Simulation summary

According to r²SCAN, V_Ga near the interface of pseudomorphic Al0.5Ga0.5N on GaN(0001) (GaN (000-1) N-face against Al0.5Ga0.5N, interface 2, 1.6 Å into GaN, site bonded to 4 N) (remark: one site in one model; the same calculation in HSE06 missed its lab check) has an ε(0/-1) − E_VBM, GaN of 0.90 eV, an ε(-1/-2) − E_VBM, GaN of 1.30 eV and an ε(-2/-3) − E_VBM, GaN of 1.75 eV.
At the r²SCAN level, N-vacancy defect near the interface between SiO2 and GaN(1-100) (3.3 Å deep in GaN, measured from interface 1, 4-fold coordinated by Ga) (remark: one site in one model; one charge is only metastable; the same calculation in HSE06 missed its lab check) shows an ε(+1/0) − E_VBM, GaN of 2.39 eV and an ε(0/-1) − E_VBM, GaN of 2.52 eV.
At the HSE level, an N vacancy near the interface of Al2SiO5 on GaN(0001) (6.2 Å into the GaN from interface 2, the N face, (000-1), of GaN against Al2SiO5, at a site bonded to 4 Ga) (remark: one site in one model; a metastable level; this method missed its lab check) shows an ε(+3/+2) − E_VBM, GaN of 0.49 eV, an EC − Et (+3/+2, GaN) of 2.72 eV, an Et − Ev (+3/+2), a-Al2SiO5 of 1.44 eV, a separation between the amorphous Al2SiO5 conduction-band edge and the +3/+2 trap level, EC − Et of 4.27 eV, an ε(+2/+1) − E_VBM, GaN of 0.35 eV and an EC − Et (+2/+1, GaN) of 2.86 eV.
According to TASK, N-vacancy defect near the interface between HfO2 and GaN(0001) (GaN side of interface 2, the N-face (000-1) of GaN facing HfO2, 6.2 Å in, 4 Ga neighbours) (remark: one site in one model; one charge is only metastable; the same calculation in HSE06 missed its lab check) has an ε(+2/+1) − E_VBM, GaN of -0.06 eV.
At the HSE level, an N vacancy near the interface of Si3N4 on GaN(1-100) (0.5 Å into the GaN from interface 2, at a site bonded to 3 Ga + 1 Si) (remark: one site in one model; a metastable level; includes a wider rearrangement of the stack; not converged with the cell's size; this method missed its lab check) shows an ε(+2/+1) − E_VBM, GaN of 1.02 eV, an EC − Et (+2/+1, GaN) of 2.19 eV, an Et − Ev (+2/+1), a-Si3N4 of 0.00 eV and a separation between the amorphous Si3N4 conduction-band edge and the +2/+1 trap level, EC − Et of 4.44 eV.
According to HSE, the H-decorated V_O near the interface between Al2O3 and GaN(0001) (a-Al2O3/GaN(000-1) N-face, interface 2, 1.1 Å into the a-Al2O3) (remark: one site in one model; the passivant doesn't stay bonded at the defect; the defect moves or rebonds away from this site; includes a wider rearrangement of the stack; its depth differs with its charge; this method missed its lab check) has an ε(+3/+1) − E_VBM, GaN of 2.11 eV.